{"compound": "VPt2Se6", "space_group": "P-3m1", "system": "on the lattice of VPt2S6", "method": "TM", "magnetic moment [μ_B/atom]": 0.1}
{"compound": "AgCu₂SbSe₄", "space_group": "I4̄2m", "method": "DFT (LDA)", "formation enthalpy [eV/atom]": -0.1}
{"compound": "C₆Br₃F₃", "space_group": "C2/c", "method": "r2SCAN+D3(BJ)", "remark": "doubtful", "unit cell dimension a [Å]": 10.07, "lattice parameter c [Å]": 7.065}
{"compound": "C₁₂H₈Br₂AuN₄", "space_group": "P1̄", "system": "under an applied pressure of 7.5 GPa", "method": "r2SCAN+D3(BJ)", "mean atomic volume [Å³ per atom]": 10}
{"compound": "C₁₈H₁₂F₄", "space_group": "P1̄", "system": "under uniaxial strain of -2% in the [010] direction", "method": "HSE06+D3", "d_max from C to its first coordination shell [Å]": 1.448, "average Poisson strain [%]": 1.028}
{"compound": "SnCu₃O₄", "space_group": "Pc", "method": "BEEF-vdW", "mean density of states in a window of roughly ±0.4 eV centred on E_F [states/eV per atom]": 0.490, "spin polarization P close to the Fermi level [%]": -34.14, "highest spin moment of any atom [μB]": 0.331}
{"compound": "Ru₄NiAl₅", "space_group": "C2/m", "method": "SevenNet-l3i5 (machine-learned potential)", "remark": "without LO-TO splitting", "highest optical phonon frequency at Γ [cm-1]": 327}
{"compound": "Sc₅Bi₄Te", "space_group": "I4/mmm", "method": "SevenNet-0 (machine-learned potential)", "mean atomic volume [Å³ per atom]": 27}